First-principles data

r2SCAN+rVV10 shifted to the HSE06 gap run on Ba₂ZnZrSe₅ (Cmc2₁, orthorhombic) finished: calculated absorption onset relative to the band gap = 0.38 eV, threshold energy for direct absorption of 10 per micrometer = 2.75 eV, absorption coefficient at 589 nm from direct transitions = 1.8 per μm, ideal solar cell efficiency for a 0.5 μm thick absorber with direct absorption only = 21.6 %